Calculated properties

We ran r²SCAN on an additional atom of tin in RhSi (rhodium silicide) (Pnma, No. 62) (on a Si site, having kicked out the Si atom) and found that its Sn Bader charge is 0.76 e, its magnetic moment on the Sn atom is 0 μ_B, its defect relaxation volume is 24.3 Å³, its shortest Sn-Rh interatomic distance is 2.56 Å and its shortest Sn-Si interatomic distance is 2.78 Å.
We ran r²SCAN on Sn hopping between interstitial positions in TiSi (titanium monosilicide) (Pnma, No. 62) (cell edges ordered b < c < a) and found that its Bader atomic charge of tin in the transition-state configuration is -0.88 e, its magnetic moment of Sn at the transition state is 0 μ_B, its relaxation volume ΔV_rel at the transition state is 33.0 Å³, its d_min(Sn-Si) at the TS is 2.41 Å and its d_min(Sn-Ti) at the TS is 2.41 Å.